{"compound": "the gas-phase dissociation SbCl2(NHtBu) → SbCl2 + NHtBu", "method": "CCSD(T)//ωB97X-D3(BJ)", "remark": "not checked against measurements", "bond dissociation energy at 0 K [eV]": 2.76}
{"compound": "gas-phase dissociation SeMe(NHtBu) → Se(NHtBu) + CH3", "method": "B2GP-PLYP-D3(BJ)//ωB97X-D3(BJ)", "remark": "not checked against measurements", "bond dissociation energy at 0 K [eV]": 2.17}
{"compound": "gas-phase dissociation Pt(CO)3(SMe2) → Pt(CO)2(SMe2) + CO", "method": "PBE0-D3(BJ)//ωB97X-D3(BJ)", "remark": "not checked against measurements", "bond dissociation energy at 0 K [eV]": 0.81}
{"compound": "gas-phase dissociation P(NEt2)2(OH) → P(NEt2)2 + OH", "method": "B2GP-PLYP-D3(BJ)//ωB97X-D3(BJ)", "remark": "not checked against measurements", "bond dissociation energy at 0 K [eV]": 4.06}
{"compound": "gas-phase dissociation Hdmamp → CH3C(CH2)(CH3)OH + NMe2", "system": "parent molecule: 1-dimethylamino-2-methyl-2-propanol", "method": "CCSD(T)//ωB97X-D3(BJ)", "remark": "not checked against measurements", "bond dissociation energy at 0 K [eV]": 3.41}
{"compound": "gas-phase dissociation NbF5(NCMe) → NbF5 + MeCN", "system": "NCMe: acetonitrile", "method": "ωB97M-V//ωB97X-D3(BJ)", "remark": "not checked against measurements", "bond dissociation energy at 0 K [eV]": 0.86}
{"compound": "dissociation of gaseous TeCl(NiPr₂) into TeCl and NiPr₂", "method": "B2GP-PLYP-D3(BJ)//ωB97X-D3(BJ)", "remark": "not checked against measurements", "bond dissociation energy at 0 K [eV]": 2.06}
{"compound": "the gas-phase dissociation Ti(GeH3)(NMe2)3 → Ti(NMe2)3 + GeH3", "method": "r²SCAN-D4//ωB97X-D3(BJ)", "remark": "not checked against measurements", "bond dissociation energy at 0 K [eV]": 2.55}
{"compound": "gas-phase dissociation CrCp(OH) → CrCp + OH", "method": "B2GP-PLYP-D3(BJ)//ωB97X-D3(BJ)", "remark": "not checked against measurements", "bond dissociation energy at 0 K [eV]": 4.41}
{"compound": "the gas-phase dissociation AsCl2(NiPr2) → AsCl2 + NiPr2", "method": "ωB97M-V//ωB97X-D3(BJ)", "remark": "not checked against measurements", "bond dissociation energy at 0 K [eV]": 2.54}
{"compound": "gas-phase dissociation LaCl2(OtBu) → LaCl(OtBu) + Cl", "method": "CCSD(T)//ωB97X-D3(BJ)", "remark": "not checked against measurements", "bond dissociation energy at 0 K [eV]": 5.26}
{"compound": "gas-phase dissociation GaMe2(SiMe3) → GaMe(SiMe3) + CH3", "method": "CCSD(T)//ωB97X-D3(BJ)", "remark": "not checked against measurements", "bond dissociation energy at 0 K [eV]": 3.14}
{"compound": "gas-phase dissociation InCl3(NCMe) → InCl2(NCMe) + Cl", "system": "NCMe: acetonitrile", "method": "CCSD(T)//ωB97X-D3(BJ)", "remark": "not checked against measurements", "bond dissociation energy at 0 K [eV]": 4.00}
{"compound": "gas-phase dissociation ScCl2(NEt2) → ScCl2 + NEt2", "method": "r²SCAN-D4//ωB97X-D3(BJ)", "remark": "not checked against measurements", "bond dissociation energy at 0 K [eV]": 3.80}
{"compound": "gas-phase dissociation V(SiMe3)Cl3 → VCl3 + SiMe3", "method": "ωB97M-V//ωB97X-D3(BJ)", "remark": "not checked against measurements", "bond dissociation energy at 0 K [eV]": 1.74}
{"compound": "unimolecular decomposition of YCl₂(NiPr₂)(g) to YCl(NiPr₂)(g) and Cl(g)", "method": "r²SCAN-D4//ωB97X-D3(BJ)", "remark": "not checked against measurements", "bond dissociation energy at 0 K [eV]": 5.42}
{"compound": "unimolecular decomposition of WFCl₅(g) to WCl₅(g) and F(g)", "method": "CCSD(T)//ωB97X-D3(BJ)", "remark": "not checked against measurements; some of this molecule's thresholds have a large triples correction", "bond dissociation energy at 0 K [eV]": 3.74}
{"compound": "the gas-phase dissociation SiEt3Cl → SiEt3 + Cl", "method": "CCSD(T)//ωB97X-D3(BJ)", "remark": "not checked against measurements", "bond dissociation energy at 0 K [eV]": 5.06}
{"compound": "gas-phase dissociation Ga(NH2)(NHtBu)2 → Ga(NHtBu)2 + NH2", "method": "PBE0-D3(BJ)//ωB97X-D3(BJ)", "remark": "not checked against measurements", "bond dissociation energy at 0 K [eV]": 3.62}
{"compound": "gas-phase dissociation As(NEtMe)2(OH) → As(NEtMe)(OH) + NEtMe", "method": "PBE0-D3(BJ)//ωB97X-D3(BJ)", "remark": "not checked against measurements", "bond dissociation energy at 0 K [eV]": 2.43}
{"compound": "gas-phase dissociation Hf(vinyl)(NMe2)3 → Hf(NMe2)3 + C2H3", "method": "ωB97M-V//ωB97X-D3(BJ)", "remark": "not checked against measurements", "bond dissociation energy at 0 K [eV]": 3.97}
{"compound": "gas-phase dissociation MnCp(CO)2(PF3) → MnCp(CO)(PF3) + CO", "method": "PBE0-D3(BJ)//ωB97X-D3(BJ)", "remark": "not checked against measurements; the double hybrid and the other functionals disagree; a ground state's spin is unsure", "bond dissociation energy at 0 K [eV]": 2.15}
{"compound": "gas-phase dissociation SiBr(OMe)3 → Si(OMe)3 + Br", "method": "CCSD(T)//ωB97X-D3(BJ)", "remark": "not checked against measurements", "bond dissociation energy at 0 K [eV]": 4.42}
{"compound": "WOCl₄(py) → WOCl₃(py) + Cl in the gas phase", "system": "py: pyridine", "method": "r²SCAN-D4//ωB97X-D3(BJ)", "remark": "not checked against measurements", "bond dissociation energy at 0 K [eV]": 2.61}
{"compound": "gas-phase dissociation GeMe3(dmp) → GeMe3 + dmp", "system": "dmp: 3-dimethylaminopropyl", "method": "B2GP-PLYP-D3(BJ)//ωB97X-D3(BJ)", "remark": "not checked against measurements", "bond dissociation energy at 0 K [eV]": 3.33}
{"compound": "gas-phase dissociation Co(CO)2(NO)(NMe3) → Co(CO)(NO)(NMe3) + CO", "method": "B2GP-PLYP-D3(BJ)//ωB97X-D3(BJ)", "remark": "not checked against measurements", "bond dissociation energy at 0 K [eV]": 1.85}
{"compound": "the gas-phase dissociation SbCl2(OSiMe3) → SbCl(OSiMe3) + Cl", "method": "ωB97M-V//ωB97X-D3(BJ)", "remark": "not checked against measurements", "bond dissociation energy at 0 K [eV]": 3.52}
{"compound": "the gas-phase dissociation InCl2(hfac) → InCl(hfac) + Cl", "system": "hfac: hexafluoroacetylacetonato", "method": "PBE0-D3(BJ)//ωB97X-D3(BJ)", "remark": "not checked against measurements", "bond dissociation energy at 0 K [eV]": 3.79}
{"compound": "gas-phase dissociation TeH(hmds) → Te(hmds) + H", "system": "hmds: bis(trimethylsilyl)amido", "method": "PBE0-D3(BJ)//ωB97X-D3(BJ)", "remark": "not checked against measurements", "bond dissociation energy at 0 K [eV]": 2.49}
{"compound": "the gas-phase dissociation SiEt(OMe)3 → Si(OMe)3 + C2H5", "method": "CCSD(T)//ωB97X-D3(BJ)", "remark": "not checked against measurements", "bond dissociation energy at 0 K [eV]": 4.00}
{"compound": "the gas-phase dissociation Hf(OMe)4(OMe2) → Hf(OMe)3(OMe2) + OCH3", "method": "PBE0-D3(BJ)//ωB97X-D3(BJ)", "remark": "not checked against measurements", "bond dissociation energy at 0 K [eV]": 4.89}
{"compound": "gas-phase dissociation As(NH2)(OtBu)2 → As(OtBu)2 + NH2", "method": "B2GP-PLYP-D3(BJ)//ωB97X-D3(BJ)", "remark": "not checked against measurements", "bond dissociation energy at 0 K [eV]": 3.04}